Formula & Space group & System & Functional & Calculated VBM–CBM gap [eV] \\
\hline
C$_2$H$_6$O$_6$ & P2$_1$/c & at a pressure of 3 GPa & rVV10 & 3.68 \\
rubidium cadmium arsenide (Rb$_4$CdAs$_2$) & R$\bar{3}$m & in the K$_4$CdAs$_2$ lattice & GW (G₀W₀@HSE06) & 1.80 \\